Relaxed structures from a DFT study of an ordered monolayer of the amine C18H39N (R-NH2 → RNH2*, R = octadecyl) on bare tetragonal SrTiO3(001), SrO-ended

They can include metastable forms, forms that only their symmetry keeps from distorting, and reference structures, such as a clean host or a free molecule. Many lattices were held, and may come from another functional. Learned potentials proposed many of the starting structures, and made any amorphous part.

A slab (54 C, 117 H, 3 N, 28 O, 12 Sr and 8 Ti atoms), relaxed in rev-vdW-DF2 with the first 20 atoms held:
222
Lattice="5.5023 0 0 0 11.0046 0 0 0 54" pbc="T T F"
O 5.495 0.001 1
O 2.754 2.752 1
O 5.495 5.503 1
O 2.754 8.255 1
Sr 2.751 0.003 1.193
Sr 5.499 2.754 1.193
Sr 2.751 5.505 1.193
Sr 5.499 8.256 1.193
Ti 5.501 0.002 2.918
Ti 2.749 2.753 2.918
Ti 5.501 5.505 2.918
Ti 2.749 8.256 2.918
O 4.061 1.313 2.957
O 1.31 1.441 2.95
O 4.188 4.064 2.957
O 1.437 4.192 2.951
O 4.061 6.816 2.957
O 1.31 6.943 2.95
O 4.188 9.567 2.957
O 1.437 9.694 2.951
O 0 0.004 4.94
O 2.748 2.747 4.943
Sr 5.491 2.739 4.949
Sr 2.745 5.516 4.934
O 5.501 5.501 4.935
O 2.757 8.253 4.932
Sr 5.494 8.275 4.95
Sr 2.745 11 4.953
O 1.409 1.343 6.929
O 4.157 1.416 6.918
Ti 2.73 2.756 6.935
O 1.323 4.078 6.906
O 4.07 4.187 6.899
Ti 5.494 5.518 6.912
O 1.426 6.822 6.883
O 4.182 6.931 6.923
O 1.318 9.578 6.902
O 4.07 9.678 6.931
Ti 5.49 0.01 6.972
Ti 2.731 8.27 6.96
Sr 2.738 5.514 8.648
Sr 2.735 0.014 8.729
Sr 5.444 2.788 8.716
Sr 5.475 8.284 8.739
O 2.796 2.784 8.91
O 0.038 5.482 8.888
O 2.714 8.212 8.885
O 0.027 10.978 8.9
H 5.483 6.211 10.401
H 1.93 3.005 10.513
N 1.109 3.156 11.156
N 5.203 6.775 11.263
H 4.27 10.347 11.306
H 3.113 6.542 11.422
N 3.316 10.717 11.372
H 1.117 4.129 11.479
H 4.026 5.008 11.563
H 2.601 8.776 11.621
H 1.362 10.028 11.707
C 4.036 6.087 11.844
H 3.369 0.601 11.88
H 0.973 1.206 11.871
H 0.479 6.757 11.931
C 2.393 9.779 12.032
C 1.083 2.227 12.283
H 4.48 2.514 12.643
H 2.025 2.234 12.881
C 5.422 2.518 13.226
C 3.971 6.186 13.365
H 1.867 5.687 13.541
H 0.028 3.547 13.624
C 2.438 9.794 13.56
H 2.956 4.303 13.694
H 3.881 7.247 13.663
H 4.934 5.832 13.786
H 0.358 9.246 13.758
H 1.47 7.887 13.928
H 3.432 9.45 13.909
H 2.336 10.841 13.906
H 5.189 0.507 13.992
C 2.835 5.366 13.978
C 1.332 8.952 14.197
C 5.334 1.531 14.389
H 3.248 1.877 14.842
H 0.799 1.515 14.929
C 4.216 1.853 15.379
C 2.761 5.479 15.501
H 0.665 4.971 15.688
C 1.26 9.089 15.718
H 4.367 2.873 15.783
H 1.758 3.591 15.85
H 2.644 6.542 15.787
H 3.73 5.159 15.935
H 4.666 8.592 15.9
H 1.135 10.156 15.982
C 1.633 4.656 16.126
H 0.244 7.209 16.078
H 3.982 10.842 16.13
H 2.227 8.778 16.163
C 0.128 8.277 16.346
C 4.127 0.858 16.535
H 2.039 1.191 16.987
H 5.095 0.838 17.074
C 3.008 1.174 17.525
C 1.562 4.782 17.648
H 4.965 4.289 17.836
H 3.152 2.195 17.928
H 1.449 5.848 17.925
C 0.048 8.415 17.866
H 0.546 2.903 18.007
H 3.452 7.918 18.043
H 2.528 4.461 18.086
H 5.428 9.482 18.132
H 4.534 6.535 18.223
C 0.429 3.97 18.277
H 1.012 8.099 18.313
H 2.78 10.163 18.282
C 4.415 7.603 18.49
C 2.922 0.181 18.684
H 0.834 0.513 19.134
H 3.891 0.165 19.222
C 1.802 0.496 19.674
C 0.356 4.104 19.798
H 3.758 3.616 19.984
C 4.334 7.742 20.01
H 1.946 1.518 20.076
H 0.243 5.171 20.07
H 4.838 2.227 20.156
H 1.32 3.783 20.24
H 2.236 7.243 20.193
H 4.211 8.809 20.276
C 4.722 3.295 20.426
H 3.32 5.861 20.368
H 1.572 9.486 20.429
H 5.299 7.428 20.457
C 3.201 6.929 20.637
C 1.716 10.508 20.831
H 5.132 10.846 21.284
H 2.685 10.49 21.369
C 0.598 10.825 21.823
C 4.649 3.428 21.947
H 2.549 2.938 22.135
H 0.744 0.841 22.227
H 4.536 4.496 22.219
C 3.126 7.067 22.158
H 3.632 1.551 22.304
H 1.029 6.568 22.347
H 0.112 3.109 22.388
H 3.004 8.134 22.424
H 2.113 5.186 22.52
C 3.515 2.618 22.575
H 4.093 6.753 22.601
H 0.362 8.809 22.574
C 1.995 6.254 22.789
C 0.508 9.83 22.979
H 3.924 10.168 23.432
H 1.477 9.809 23.517
C 4.892 10.147 23.97
C 3.443 2.751 24.096
H 1.345 2.256 24.284
C 1.923 6.392 24.309
H 5.039 0.164 24.373
H 3.328 3.818 24.368
H 2.43 0.872 24.455
H 4.409 2.433 24.536
H 5.329 5.888 24.496
H 1.799 7.459 24.576
C 2.311 1.939 24.724
H 0.914 4.509 24.667
H 4.654 8.133 24.726
H 2.89 6.079 24.751
C 0.794 5.576 24.938
C 4.803 9.154 25.128
H 2.718 9.499 25.585
H 0.271 9.132 25.664
C 3.688 9.476 26.121
C 2.238 2.073 26.245
H 0.142 1.572 26.43
H 2.119 3.139 26.516
C 0.717 5.708 26.459
H 3.839 10.496 26.523
H 1.23 0.191 26.6
H 4.127 5.195 26.624
H 3.205 1.759 26.686
H 0.59 6.774 26.73
H 5.217 3.821 26.811
C 1.108 1.257 26.873
H 1.684 5.397 26.902
H 3.434 7.464 26.872
C 5.089 4.887 27.079
C 3.6 8.481 27.278
H 4.576 8.444 27.801
H 1.528 8.864 27.76
C 2.501 8.807 28.288
C 1.026 1.384 28.394
H 4.434 0.878 28.548
C 4.986 5.023 28.599
H 0.904 2.449 28.671
H 2.89 4.516 28.705
H 2.677 9.815 28.713
H 0.022 10.506 28.733
H 1.988 1.065 28.844
H 3.97 3.146 28.945
H 4.862 6.089 28.864
C 5.391 0.565 29.006
H 2.223 6.785 28.987
H 0.437 4.705 29.067
C 3.834 4.214 29.196
C 2.398 7.786 29.421
H 3.371 7.728 29.944
H 0.313 8.176 29.937
C 1.297 8.106 30.431
C 5.301 0.701 30.524
C 3.697 4.378 30.709
H 5.106 1.745 30.817
H 4.493 0.078 30.942
H 1.484 9.071 30.931
H 0.741 0.392 31.005
H 3.495 5.427 30.977
H 2.875 3.763 31.11
H 4.624 4.079 31.227
H 1.223 7.331 31.21

A slab (54 C, 117 H, 3 N, 28 O, 12 Sr and 8 Ti atoms), relaxed in rev-vdW-DF2 with the first 20 atoms held:
222
Lattice="5.5023 0 0 0 11.0046 0 0 0 54" pbc="T T F"
O 5.495 0.001 1
O 2.754 2.752 1
O 5.495 5.503 1
O 2.754 8.255 1
Sr 2.751 0.003 1.193
Sr 5.499 2.754 1.193
Sr 2.751 5.505 1.193
Sr 5.499 8.256 1.193
Ti 5.501 0.002 2.918
Ti 2.749 2.753 2.918
Ti 5.501 5.505 2.918
Ti 2.749 8.256 2.918
O 4.061 1.313 2.957
O 1.31 1.441 2.95
O 4.188 4.064 2.958
O 1.437 4.192 2.951
O 4.061 6.816 2.957
O 1.31 6.943 2.95
O 4.188 9.567 2.958
O 1.437 9.694 2.951
Sr 2.753 0.005 4.947
O 5.497 0 4.931
Sr 0 2.746 4.935
O 2.737 2.748 4.922
O 0.002 5.53 4.944
Sr 2.754 5.5 4.948
Sr 0.005 8.258 4.948
O 2.747 8.235 4.954
Ti 0.01 -0.001 6.948
O 1.405 1.349 6.902
O 4.159 1.411 6.89
Ti 2.758 2.751 6.934
O 1.335 4.089 6.895
O 4.092 4.158 6.864
Ti 0.014 5.499 6.945
O 1.352 9.605 6.891
O 4.105 9.652 6.919
O 1.42 6.829 6.954
O 4.172 6.92 6.956
Ti 2.769 8.254 6.951
Sr 5.5 2.746 8.649
Sr 2.76 0.015 8.707
Sr 2.801 5.456 8.72
Sr 0.064 8.276 8.694
O 5.491 0.035 8.887
O 2.757 2.776 8.872
O 5.443 5.407 8.906
O 2.684 8.299 8.918
H 3.587 8.189 10.458
H 0.774 5.502 10.589
N 4.403 8.036 11.114
H 1.338 0.846 11.246
N 1.583 5.78 11.196
H 1.557 6.808 11.206
N 2.286 0.471 11.354
H 3.05 2.408 11.455
H 4.313 7.09 11.496
H 4.246 1.128 11.682
H 4.613 10.016 11.709
H 2.21 10.631 11.93
C 3.216 1.438 11.957
C 4.481 9.026 12.181
H 1.088 8.766 12.531
H 1.598 4.182 12.56
C 1.515 5.286 12.574
H 3.552 9.082 12.8
H 3.616 5.52 12.993
H 0.548 5.522 13.075
C 0.148 8.748 13.119
H 2.651 6.987 13.212
C 2.653 5.894 13.393
C 3.132 1.546 13.479
H 0.055 7.719 13.516
H 5.242 1.959 13.696
H 2.161 1.992 13.773
H 4.225 3.4 13.798
H 3.141 0.521 13.901
H 0.371 10.758 13.898
C 4.282 2.338 14.102
C 0.234 9.729 14.285
H 2.325 9.399 14.732
H 4.77 9.733 14.828
C 2.597 5.668 14.903
H 2.633 4.588 15.138
H 4.705 6.026 15.215
H 1.627 6.033 15.295
H 3.699 7.472 15.342
C 1.355 9.401 15.268
C 4.312 2.229 15.627
C 3.74 6.398 15.613
H 1.216 8.37 15.649
H 4.365 1.158 15.909
H 0.926 2.613 15.851
H 3.356 2.604 16.043
H 5.417 4.05 16.019
H 1.565 0.396 16.065
C 5.473 2.976 16.28
C 1.432 10.369 16.445
H 3.525 10.053 16.884
H 0.465 10.365 16.986
C 3.743 6.274 17.135
H 3.785 5.207 17.427
H 0.358 6.644 17.368
C 2.557 10.042 17.424
H 2.785 6.66 17.537
H 4.858 8.095 17.486
C 0.008 2.82 17.799
C 4.906 7.029 17.781
H 2.428 9.007 17.798
H 2.118 3.234 18.034
H 0.084 1.745 18.056
H 2.761 1.032 18.232
H 4.549 3.167 18.228
H 1.084 4.655 18.196
C 1.156 3.582 18.459
C 2.631 11.003 18.608
H 4.723 10.691 19.049
H 1.662 10.994 19.147
C 4.94 6.93 19.305
H 1.559 7.295 19.522
H 4.984 5.865 19.607
H 0.563 8.75 19.638
C 3.754 10.677 19.588
H 3.989 7.32 19.718
C 0.608 7.685 19.936
C 1.194 3.433 19.979
H 3.627 9.642 19.961
H 1.279 2.36 20.242
H 3.3 3.867 20.209
H 3.953 1.667 20.398
H 0.229 3.774 20.405
H 2.254 5.28 20.364
C 2.336 4.209 20.633
C 3.824 0.633 20.772
H 0.413 0.32 21.218
H 2.854 0.622 21.309
C 0.645 7.588 21.461
H 2.768 7.944 21.683
C 4.945 0.307 21.755
H 0.683 6.523 21.763
H 1.776 9.403 21.799
H 5.197 7.981 21.873
C 1.817 8.337 22.095
H 4.816 10.277 22.128
C 2.377 4.069 22.154
H 2.461 2.997 22.422
H 4.485 4.501 22.377
H 3.441 5.916 22.533
H 5.144 2.302 22.566
H 1.414 4.414 22.58
C 3.522 4.846 22.804
C 5.013 1.268 22.94
H 1.6 0.949 23.388
H 4.042 1.257 23.475
C 1.846 8.236 23.62
C 0.63 0.94 23.924
H 1.882 7.17 23.919
H 3.968 8.588 23.857
H 0.894 8.629 24.028
H 2.979 10.049 23.968
C 3.567 4.706 24.325
C 3.015 8.983 24.262
H 0.498 10.911 24.298
H 0.172 5.141 24.542
H 3.652 3.635 24.593
H 0.843 2.934 24.736
H 4.63 6.554 24.702
H 2.604 5.051 24.753
C 4.713 5.484 24.972
C 0.702 1.901 25.109
H 2.786 1.556 25.564
H 5.231 1.899 25.641
C 3.031 8.877 25.786
H 5.152 9.214 26.047
C 1.815 1.562 26.098
H 3.058 7.81 26.081
H 2.077 9.273 26.187
H 4.17 10.681 26.16
C 4.197 9.612 26.446
H 1.668 0.532 26.476
C 4.763 5.344 26.493
H 1.367 5.783 26.692
H 4.85 4.272 26.76
H 2.05 3.557 26.899
H 3.802 5.687 26.923
H 0.321 7.193 26.866
C 0.409 6.122 27.134
C 1.896 2.528 27.278
H 3.975 2.155 27.741
H 0.922 2.541 27.806
C 4.193 9.49 27.968
H 4.194 8.419 28.248
C 3.004 2.185 28.274
H 0.814 9.778 28.254
H 5.367 0.259 28.39
H 3.243 9.901 28.362
H 2.841 1.163 28.667
C 0.482 5.98 28.655
C 5.367 10.187 28.652
H 2.592 6.414 28.803
H 0.57 4.909 28.919
H 3.269 4.186 29.036
H 1.554 7.823 29.011
H 5.034 6.328 29.107
C 1.649 6.753 29.272
C 3.101 3.17 29.438
H 5.187 2.772 29.931
H 2.128 3.207 29.965
C 5.349 10.034 30.174
C 4.206 2.821 30.433
H 5.278 8.96 30.428
H 1.997 10.146 30.513
H 1.164 0.712 30.621
H 4.429 10.501 30.572
C 1.749 6.596 30.788
H 4.024 1.84 30.902
C 1.072 10.642 30.854
H 1.9 5.541 31.069
H 4.282 3.571 31.237
H 2.588 7.178 31.201
H 0.826 6.941 31.285
H 1.023 10.54 31.949

A slab (54 C, 117 H, 3 N, 28 O, 12 Sr and 8 Ti atoms), relaxed in rev-vdW-DF2 with the first 20 atoms held:
222
Lattice="5.5023 0 0 0 11.0046 0 0 0 54" pbc="T T F"
O 5.495 0.001 1
O 2.754 2.752 1
O 5.495 5.503 1
O 2.754 8.255 1
Sr 2.751 0.003 1.193
Sr 5.499 2.754 1.193
Sr 2.751 5.505 1.193
Sr 5.499 8.256 1.193
Ti 5.501 0.002 2.918
Ti 2.749 2.753 2.918
Ti 5.501 5.505 2.918
Ti 2.749 8.256 2.918
O 4.061 1.313 2.957
O 1.31 1.441 2.95
O 4.188 4.064 2.957
O 1.437 4.192 2.951
O 4.061 6.816 2.957
O 1.31 6.943 2.95
O 4.188 9.567 2.957
O 1.437 9.694 2.951
Sr 2.751 0.01 4.943
Sr 0.002 2.751 4.948
O 2.743 2.762 4.93
Sr 2.759 5.496 4.948
O 5.501 5.501 4.941
Sr 0.008 8.258 4.944
O 2.75 8.264 4.942
O 5.49 10.992 4.939
Ti 0.001 0.005 6.944
O 1.425 1.323 6.886
O 4.174 1.424 6.897
O 1.318 4.073 6.93
O 4.071 4.186 6.905
Ti 0.019 5.498 6.939
O 1.445 6.806 6.901
O 4.198 6.951 6.911
Ti 2.768 8.251 6.941
O 1.315 9.578 6.907
Ti 2.761 2.763 6.956
O 4.064 9.691 6.956
Sr 2.713 0.036 8.667
Sr 0.011 2.745 8.72
Sr 2.806 5.518 8.746
Sr 0.074 8.207 8.698
O 0.028 0.054 8.909
O 2.756 2.715 8.884
O 5.459 5.52 8.907
O 2.668 8.232 8.89
H 3.551 8.886 10.322
H 4.745 10.132 10.407
H 0.801 5.507 10.609
N 4.353 9.285 10.873
H 5.321 1.263 11.336
N 1.632 5.499 11.251
N 5.486 2.274 11.419
H 3.446 2.656 11.596
H 1.705 4.556 11.647
H 1.368 7.484 11.846
H 0.864 2.384 11.933
H 4.483 4.046 11.907
C 4.38 2.963 12.105
H 1.958 9.818 12.238
H 2.96 0.279 12.339
C 1.52 6.496 12.321
C 4.093 9.422 12.292
H 3.979 8.412 12.73
C 2.865 10.243 12.713
H 4.932 6.285 12.821
H 4.987 9.862 12.773
H 2.491 6.556 12.852
C 0.407 6.236 13.343
C 4.299 2.734 13.615
H 0.506 5.199 13.72
H 4.167 1.657 13.828
H 2.204 3.23 13.86
H 3.299 4.612 14.01
H 5.269 3.018 14.071
H 0.363 8.24 14.169
C 2.727 10.232 14.236
C 3.184 3.543 14.277
H 0.605 10.641 14.394
H 1.622 1.077 14.497
C 0.41 7.198 14.533
H 2.647 9.181 14.574
H 3.667 10.615 14.681
C 1.556 0.018 14.812
H 3.802 7.002 14.956
H 1.373 7.106 15.074
C 4.76 6.948 15.51
C 3.145 3.406 15.799
H 4.83 5.914 15.899
H 1.056 3.917 16.025
H 3.032 2.341 16.075
H 4.123 3.721 16.216
H 2.156 5.292 16.175
H 4.623 8.96 16.296
C 1.506 10.937 16.337
C 2.032 4.227 16.449
H 4.891 0.318 16.562
H 1.447 9.873 16.638
H 0.397 1.764 16.662
C 4.712 7.927 16.684
H 2.461 0.31 16.755
C 0.347 0.701 16.966
H 2.606 7.677 17.108
H 0.172 7.889 17.233
C 3.566 7.652 17.66
C 1.982 4.101 17.972
H 3.664 6.623 18.057
H 5.391 4.607 18.174
H 1.866 3.037 18.253
H 0.983 5.987 18.33
H 2.954 4.418 18.398
H 3.388 9.667 18.432
C 0.324 0.604 18.49
C 0.859 4.922 18.607
H 3.712 0.995 18.725
H 4.726 2.437 18.821
C 3.499 8.639 18.828
H 0.267 10.544 18.789
H 1.283 0.981 18.896
C 4.672 1.375 19.127
H 1.397 8.366 19.267
H 4.463 8.623 19.374
C 2.363 8.35 19.811
C 0.796 4.799 20.129
H 2.474 7.321 20.206
H 4.203 5.301 20.324
H 0.679 3.735 20.41
H 5.294 6.684 20.478
H 1.766 5.117 20.562
H 2.185 10.363 20.586
C 4.649 1.284 20.651
C 5.173 5.619 20.758
H 2.536 1.686 20.881
H 4.588 0.222 20.956
H 3.556 3.124 20.974
C 2.299 9.335 20.979
H 0.108 1.66 21.056
C 3.497 2.063 21.284
H 0.2 9.059 21.427
H 3.265 9.32 21.521
C 1.168 9.043 21.967
C 5.109 5.5 22.28
H 1.282 8.014 22.36
H 3.012 5.998 22.475
H 4.993 4.436 22.563
H 4.1 7.383 22.628
H 0.996 0.052 22.745
H 0.575 5.82 22.713
C 3.471 1.977 22.808
C 3.981 6.318 22.908
H 1.357 2.377 23.035
H 3.41 0.915 23.115
H 2.376 3.817 23.13
C 1.108 10.027 23.137
H 4.431 2.353 23.214
C 2.317 2.755 23.439
H 4.512 9.751 23.586
H 2.076 10.009 23.677
C 5.481 9.735 24.125
C 3.918 6.198 24.43
H 0.092 8.706 24.517
H 1.821 6.691 24.627
H 3.806 5.134 24.712
H 2.906 8.079 24.782
H 5.304 0.742 24.907
H 4.887 6.521 24.862
C 2.29 2.667 24.963
C 2.79 7.013 25.06
H 0.175 3.063 25.198
H 2.23 1.604 25.268
H 1.191 4.504 25.29
C 5.422 10.717 25.296
H 3.25 3.044 25.369
C 1.136 3.442 25.599
H 3.327 10.435 25.756
H 0.89 10.702 25.832
C 4.299 10.417 26.289
C 2.727 6.891 26.583
H 4.417 9.386 26.674
H 0.63 7.379 26.773
H 2.617 5.826 26.863
H 1.711 8.769 26.931
H 3.694 7.215 27.014
H 4.113 1.418 27.08
C 1.117 3.352 27.124
C 1.595 7.704 27.21
H 1.065 2.289 27.425
H 4.505 3.735 27.37
C 4.248 0.388 27.463
H 2.078 3.733 27.523
H 0.008 5.182 27.461
C 5.465 4.119 27.768
H 2.166 0.072 27.956
H 5.227 0.383 27.982
C 3.146 0.077 28.475
C 1.523 7.583 28.733
H 4.926 8.064 28.897
H 3.287 10.057 28.869
H 1.415 6.519 29.014
H 0.499 9.455 29.069
H 2.95 2.086 29.235
H 2.483 7.915 29.176
C 5.448 4.028 29.295
C 0.381 8.392 29.348
C 3.093 1.067 29.638
H 5.423 2.965 29.594
H 3.309 4.348 29.571
H 4.274 5.835 29.641
H 0.894 4.432 29.696
C 4.267 4.769 29.919
H 1.002 0.731 30.164
H 4.073 1.076 30.152
C 1.992 0.756 30.65
C 0.301 8.263 30.868
H 4.278 4.706 31.019
H 2.152 10.777 31.121
H 0.128 7.218 31.171
H 1.24 8.593 31.342
H 4.986 8.874 31.286
H 1.952 1.51 31.451

A slab (18 C, 39 H, 1 N, 14 O, 6 Sr and 4 Ti atoms), relaxed in rev-vdW-DF2 with the first 10 atoms held:
82
Lattice="5.5023 0 0 0 5.5023 0 0 0 54" pbc="T T F"
O 5.495 0.001 1
O 2.754 2.752 1
Sr 2.751 0.003 1.193
Sr 5.499 2.754 1.193
Ti 5.501 0.002 2.918
Ti 2.749 2.753 2.918
O 4.061 1.313 2.957
O 1.31 1.441 2.95
O 4.188 4.064 2.957
O 1.437 4.192 2.951
O 0.012 0.007 4.942
Sr 2.753 0.005 4.948
O 2.728 2.745 4.934
Sr 0.002 2.753 4.942
O 1.445 1.297 6.944
O 4.201 1.448 6.903
O 1.292 4.048 6.928
O 4.061 4.19 6.882
Ti 0.013 5.498 6.936
Ti 2.762 2.755 6.959
Sr 2.812 0.013 8.742
Sr 0.003 2.74 8.687
O 2.77 2.765 8.885
O 5.423 5.491 8.908
H 0.774 5.348 10.509
N 1.589 5.411 11.169
H 2.913 2.348 11.472
H 1.737 4.503 11.616
H 0.588 1.644 11.813
C 1.399 0.973 12.165
C 2.663 1.803 12.405
H 3.506 1.114 12.603
H 3.875 4.313 12.95
H 1.046 0.566 13.133
H 1.589 3.384 13.438
C 2.497 2.761 13.586
C 3.695 3.677 13.84
H 4.607 3.061 13.962
H 4.782 0.692 14.477
H 2.294 2.172 14.503
H 2.571 5.141 14.974
C 3.507 4.556 15.08
C 4.669 0.012 15.342
H 0.111 4.937 15.401
H 0.228 2.51 15.968
H 3.359 3.906 15.964
C 4.507 0.845 16.614
H 3.551 1.405 16.567
C 0.155 1.828 16.838
H 1.112 1.268 16.862
H 1.227 4.324 17.446
H 4.421 0.171 17.489
C 0.022 2.655 18.116
H 4.565 3.209 18.097
H 2.131 3.089 18.33
C 1.172 3.643 18.318
H 2.253 0.639 18.929
H 5.465 1.976 18.989
C 1.049 4.469 19.598
H 0.088 5.023 19.586
H 3.158 4.906 19.811
C 2.197 5.459 19.799
H 3.285 2.448 20.428
H 0.994 3.789 20.47
C 2.071 0.777 21.082
H 1.113 1.333 21.068
H 4.179 1.205 21.311
C 3.221 1.762 21.295
H 2.01 0.093 21.95
H 4.32 4.243 21.939
C 3.09 2.58 22.58
H 2.136 3.144 22.558
H 5.201 2.992 22.826
C 4.246 3.555 22.804
H 3.016 1.894 23.447
H 5.371 0.541 23.459
C 4.116 4.372 24.089
H 3.164 4.935 24.065
C 5.28 5.339 24.304
H 0.733 4.795 24.384
H 4.04 3.683 24.951
H 5.154 0.431 25.223

A slab (18 C, 39 H, 1 N, 14 O, 6 Sr and 4 Ti atoms), relaxed in rev-vdW-DF2 with the first 10 atoms held:
82
Lattice="5.5023 0 0 0 5.5023 0 0 0 54" pbc="T T F"
O 5.495 0.001 1
O 2.754 2.752 1
Sr 2.751 0.003 1.193
Sr 5.499 2.754 1.193
Ti 5.501 0.002 2.918
Ti 2.749 2.753 2.918
O 4.061 1.313 2.957
O 1.31 1.441 2.95
O 4.188 4.064 2.957
O 1.437 4.192 2.951
O 0.027 0.023 4.939
Sr 2.747 0.006 4.942
O 2.725 2.722 4.938
Sr 5.497 2.757 4.95
O 4.051 4.2 6.842
Ti 0.002 0.008 6.939
O 4.197 1.444 6.92
O 1.302 4.052 6.915
O 1.447 1.3 6.986
Ti 2.747 2.756 6.951
Sr 5.448 2.818 8.744
Sr 2.805 5.467 8.699
O 2.829 2.822 8.891
O 5.424 5.406 8.889
H 0.678 0.813 10.251
H 1.912 1.984 10.497
N 1.068 1.537 10.907
H 2.181 4.588 11.475
H 3.382 0.316 11.972
C 1.311 0.932 12.215
C 2.407 5.359 12.243
H 0.364 0.477 12.558
H 1.555 1.722 12.949
H 3.584 2.926 12.883
H 4.616 4.16 13.611
C 2.508 4.67 13.603
C 3.64 3.649 13.722
H 1.544 4.164 13.811
H 4.704 1.165 14.383
H 2.623 5.435 14.396
H 2.624 2.379 15.146
C 3.6 2.897 15.054
C 4.724 1.878 15.228
H 0.2 2.394 15.165
H 3.63 3.627 15.886
H 0.282 4.899 15.861
C 4.642 1.103 16.543
H 3.669 0.574 16.594
C 0.272 0.092 16.722
H 1.245 0.624 16.691
H 1.344 3.104 17.336
H 4.643 1.813 17.392
H 4.709 4.253 18.043
C 0.175 4.793 18.019
C 1.314 3.791 18.204
H 2.282 4.331 18.195
H 2.389 1.295 18.823
H 0.152 5.488 18.881
H 0.235 2.431 19.496
C 1.2 2.977 19.493
C 2.342 1.979 19.692
H 3.307 2.525 19.7
H 3.426 4.994 20.327
H 1.159 3.665 20.36
H 1.251 0.61 20.962
C 2.211 1.163 20.978
C 3.357 0.174 21.196
H 4.317 0.728 21.221
H 2.15 1.85 21.844
H 4.451 3.198 21.828
H 2.261 4.291 22.445
C 3.215 4.853 22.477
C 4.368 3.874 22.701
H 5.322 4.436 22.74
H 3.137 0.032 23.347
H 0.001 1.388 23.342
H 3.277 2.47 23.929
C 4.224 3.04 23.974
C 5.393 2.08 24.194
H 0.839 2.632 24.297
H 4.13 3.718 24.843
H 5.258 1.473 25.103

A slab (18 C, 39 H, 1 N, 14 O, 6 Sr and 4 Ti atoms), relaxed in rev-vdW-DF2 with the first 10 atoms held:
82
Lattice="5.5023 0 0 0 5.5023 0 0 0 54" pbc="T T F"
O 5.495 0.001 1
O 2.754 2.752 1
Sr 2.751 0.003 1.193
Sr 5.499 2.754 1.193
Ti 5.501 0.002 2.918
Ti 2.749 2.753 2.918
O 4.061 1.313 2.957
O 1.31 1.441 2.95
O 4.188 4.064 2.957
O 1.437 4.192 2.951
O 0.008 0.019 4.933
O 2.74 2.74 4.943
Sr 5.5 2.748 4.942
Sr 2.745 5.5 4.949
O 1.443 1.31 6.942
O 4.189 1.442 6.926
Ti 2.751 2.736 6.934
O 1.303 4.052 6.902
O 4.068 4.181 6.882
Ti 5.497 5.488 6.959
Sr 0.005 2.748 8.685
Sr 2.744 5.442 8.735
O 2.761 2.826 8.907
O 5.486 5.482 8.884
H 2.922 1.967 10.507
N 2.872 1.145 11.159
H 0.443 5.303 11.445
H 3.785 1 11.596
H 1.136 2.124 11.834
C 1.813 1.308 12.164
C 0.987 0.037 12.382
H 1.678 4.695 12.568
H 3.971 4.328 12.91
H 2.224 1.64 13.137
H 4.91 1.098 13.428
C 0.028 0.187 13.564
C 4.609 4.492 13.801
H 5.22 3.575 13.91
H 2.087 3.413 14.434
H 0.616 0.375 14.484
H 3.156 0.11 14.951
C 3.734 4.671 15.044
H 3.341 2.564 15.347
C 2.77 3.514 15.298
H 0.27 2.461 15.917
H 4.388 4.805 15.929
H 1.387 4.628 16.537
C 1.942 3.669 16.573
H 1.508 1.562 16.801
C 0.953 2.522 16.786
H 3.958 1.451 17.395
H 2.618 3.742 17.447
C 0.131 2.647 18.068
H 5.081 3.608 18.057
H 5.195 0.538 18.267
C 4.642 1.499 18.264
H 2.148 0.417 18.875
H 0.812 2.7 18.939
C 3.823 1.613 19.549
H 3.271 2.575 19.547
C 2.833 0.465 19.744
H 3.385 5.006 19.748
H 4.507 1.661 20.419
H 0.341 4.883 20.367
C 2.015 0.583 21.03
H 1.463 1.544 21.024
H 1.576 3.977 21.248
C 1.025 4.939 21.235
H 2.701 0.634 21.897
H 4.039 3.849 21.87
H 5.149 0.523 22.499
C 0.204 5.068 22.519
C 4.725 3.917 22.737
H 5.282 2.96 22.759
H 2.238 2.788 23.396
H 0.888 5.135 23.388
C 3.905 4.051 24.021
H 3.341 5.001 23.993
C 2.94 2.886 24.24
H 3.487 1.932 24.326
H 4.594 4.131 24.883
H 2.345 3.015 25.158

A slab (18 C, 39 H, 1 N, 14 O, 6 Sr and 4 Ti atoms), relaxed in rev-vdW-DF2 with the first 10 atoms held:
82
Lattice="5.5023 0 0 0 5.5023 0 0 0 54" pbc="T T F"
O 5.495 0.001 1
O 2.754 2.752 1
Sr 2.751 0.003 1.193
Sr 5.499 2.754 1.193
Ti 5.501 0.002 2.918
Ti 2.749 2.753 2.918
O 4.061 1.313 2.957
O 1.31 1.441 2.95
O 4.188 4.064 2.957
O 1.437 4.192 2.951
O 5.486 0.031 4.938
O 2.77 2.731 4.941
Sr 5.497 2.746 4.943
Sr 2.746 5.499 4.951
O 1.458 1.298 6.925
Ti 2.753 2.743 6.938
O 1.292 4.045 6.851
O 4.048 4.209 6.909
O 4.208 1.461 6.979
Ti 5.499 5.498 6.952
Sr 0.048 2.787 8.704
Sr 2.701 5.437 8.75
O 2.683 2.848 8.891
O 0.068 5.438 8.892
H 3.422 1.945 10.273
H 4.652 0.775 10.528
N 3.803 1.217 10.93
H 4.906 3.664 11.525
H 0.602 2.434 12.025
C 4.033 1.812 12.246
C 5.127 2.89 12.291
H 3.081 2.262 12.584
H 4.272 1.016 12.975
H 0.794 5.32 12.955
C 5.217 3.572 13.657
H 1.822 4.082 13.681
C 0.844 4.593 13.79
H 4.251 4.075 13.861
H 5.326 2.802 14.445
H 1.908 1.568 14.46
C 0.798 5.339 15.124
H 2.901 0.338 15.247
H 5.324 0.354 15.213
C 1.922 0.854 15.306
H 2.973 3.34 15.94
H 0.825 4.607 15.955
C 1.835 1.63 16.62
H 0.861 2.157 16.668
H 3.939 2.114 16.767
C 2.965 2.643 16.8
H 4.027 5.139 17.419
H 1.835 0.92 17.47
C 2.866 3.442 18.099
H 1.896 3.978 18.124
H 4.972 3.91 18.268
C 4.002 4.447 18.284
H 5.072 1.44 18.91
H 2.847 2.745 18.959
H 2.927 0.295 19.589
C 3.893 5.254 19.578
H 0.498 0.207 19.769
C 5.034 0.75 19.774
H 0.609 3.239 20.406
H 3.858 4.561 20.441
C 4.916 1.559 21.066
H 3.952 2.106 21.067
H 1.52 2.004 21.282
C 0.557 2.552 21.273
H 4.87 0.866 21.929
H 1.636 5.043 21.912
H 4.97 3.923 22.544
C 0.427 3.369 22.56
H 2.534 3.8 22.791
C 1.575 4.354 22.776
H 2.695 1.338 23.428
H 0.364 2.682 23.426
H 0.491 0.224 24.045
C 1.445 5.167 24.064
C 2.607 0.637 24.274
H 3.563 0.094 24.355
H 1.376 4.476 24.925
H 2.481 1.232 25.192
